Calculated properties

Compound, Symmetry, Case, Functional, Remark, a_iso(¹¹⁹Sn) [MHz], ¹¹⁹Sn dipolar hyperfine coupling T (A∥ = a_iso + 2T) [MHz]
rutile tin dioxide, "P4_2/mnm, No. 136", "Zn(Sn), charge +1, spin 3/2, about Cs symmetry, nucleus: Sn with 6 O at 2.01 to 2.15 Å, 2.15 Å from the atom with the most spin, mean of 2 alike", PBEsol on HSE06 geometries, "a lower, rearranged state exists; not a gapped ground state in this method; the isotropic part lacks core polarization", 65.5, 1.36